Formula & System & Theory & Remark & Zn 2p core-level binding energy shift relative to the Zn average in the defect-free film [eV] \\
\hline
amorphous InGaZnO4 of low density (4.75 g/cm³) & Zn atom (neighbours O at 1.87, 1.94, 2.00 and 2.11 Å; nearest metal Ga at 2.88 Å), defect-free, quenched sample 3 & LAK ΔSCF on r²SCAN geometries & not checked against measurements; a learned potential made the glass & -0.04 \\